Simulation summary

Task: estimate the r2SCAN on HSE06 geometries result for the point defect Y_Zr in baddeleyite (zirconium dioxide) (charge 0, spin 1/2, about C1 symmetry, nucleus: Zr with 7 O at 2.05 to 2.25 Å, 2.17 Å from the atom with the most spin) (remark: a lower, rearranged state exists; the isotropic part lacks core polarization; in a test radical the isotropic part was over 25% off the all-electron value).
Answer: axial hyperfine parameter b of ⁹¹Zr (defined by A∥ = a + 2b) 0.50 MHz